orthorhombic MgCd2Zn2S5 [Imm2, #44], (100) slab, 7.9 Å slab by PET-OMAD-S (machine-learned potential) => surface energy γ 0.47 J/m2
monoclinic In2S2Se [C2/c, #15], (001) slab, 14.9 Å slab by PBEsol => surface energy γ 0.16 J/m2
tetragonal VCr2 [I4/mmm, #139], (001) slab, 8.6 Å slab by LDA (remark: doubtful: it includes the strain energy of another functional's geometry) => surface energy γ 4.23 J/m2
Ag5Se4 [I4/m], (001) surface, 8.6 Å film by PBEsol => surface energy γ 0.21 J/m2
cubic Hf6Al2N [Fm-3m, #225], (111) slab, 10.0 Å slab by r²SCAN+SOC (remark: doubtful: it includes the strain energy of another functional's geometry) => surface energy γ 2.00 J/m2
rhombohedral Ni2AuIn4 [R-3m, #166], (10-11) slab, 3.6 Å slab by r2SCAN => surface energy γ 0.82 J/m2
ScRu4Sn6 [I-42m], (001) surface, 14.6 Å film by TM (remark: doubtful: it includes the strain energy of another functional's geometry) => surface energy γ 1.73 J/m2
RbSrSb [P4/nmm], (100) surface, 14.0 Å film by PET-OMat-S+D3(BJ) (machine-learned potential) => surface energy γ 0.45 J/m2